Computed values

Ir8Te5S7 (space group P1, #1) / PET-OMAD-S+D3(BJ) (machine-learned potential) / bulk modulus: 167 GPa
ZrS2 (space group R-3m, #166), 2D slab, 4-layer stack / DFT (LDA) / computed band gap: 0.63 eV [observed: bulk ZrS2 (phase not stated): band gap = 1.68 eV (indirect)]